Simulation summary

α-cristobalite SiO2(101) with 4.9 single silanols per nm², reaction O-SiH2(NHtBu)* + H2O2 → O-SiH(NHtBu)(OH)* + H2O (oxidant's insertion; following O-H* + SiH2(NHtBu)2 → O-SiH2(NHtBu)* + tBuNH2; the grafted Si is bonded to one O of the surface), 1.63 nm² cell by r2SCAN+rVV10 -> length of the new Si-O bond in the product 1.63 Å, length of the new H-O bond in the product 0.96 Å